[DFT-r2SCAN] amorphous InGaZnO4 of low density (5.53 g/cm³), Ga atom (bonded to 5 O; 2.78 Å from the defect) at interstitial H (charge -1; as a hydroxyl; nearest metals Ga at 2.2 Å, Zn at 2.4 Å, In at 2.7 Å, Ga at 2.8 Å and Zn at 2.9 Å) (remark: such values missed their lab check; a learned potential made the glass; metals trap two of the electrons, and in HSE06 such forms are almost never as stable as charge +1; includes a lasting rearrangement of the glass): C_Q(⁷¹Ga) = -6.6 MHz, EFG tensor asymmetry = 0.82